Computed values

compound & case & method & remark & result \\
\hline
interstitial Ni inside the layer of free-standing monolayer InSe & - & rev-vdW-DF2 & such values missed their lab check & (+/0) level relative to the valence band maximum 0.29 eV; (+/0) level's depth below the conduction band minimum 1.17 eV; defect level ε(+1/0) with respect to the vacuum level -5.86 eV \\
H-transfer step from adsorbed CH₃CH₂OH to the W(110) surface, CH₃CH₂OH* → CH₃CH₂O* + H* & - & harmonic transition-state theory on rev-vdW-DF2 & this method missed its lab check on barriers & log10 k_f(200 °C) in s⁻¹ 10.9; log10 k_f(300 °C) in s⁻¹ 11.2; log10 k_f(400 °C) in s⁻¹ 11.4; log10 of the backward rate constant in site⁻¹ s⁻¹ at 300 °C and unit coverages -2.2; common logarithm of the reaction probability per molecule striking the surface from the gas at 300 °C 0.0 \\
gas-phase reaction Mn(acac)2 → Mn(acac) + acac & acac: acetylacetonato & a collision-limit estimate on ωB97M-V//PBE0-D3(BJ) & not checked against measurements & log10 of the upper-bound first-order rate constant (s⁻¹) in the high-pressure limit at 200 °C -29.0; log10 of the upper-bound first-order rate constant (s⁻¹) in the high-pressure limit at 300 °C -20.3; log10 of the upper-bound first-order rate constant (s⁻¹) in the high-pressure limit at 400 °C -14.2 \\
amorphous phase of In-Ga-Zn-O with 1:3:2 cation stoichiometry & Ga atom (bonded to 4 O; 3.34 Å from the defect) at interstitial H (charge +1; as a hydroxyl; nearest metals Zn at 2.5 Å, In at 2.7 Å, Zn at 2.8 Å, Ga at 3.0 Å and Zn at 3.0 Å) & r2SCAN & such values missed their lab check; a learned potential made the glass & ⁷¹Ga NMR quadrupolar coupling parameter C_Q 24.9 MHz; electric-field-gradient (EFG) asymmetry η 0.25 \\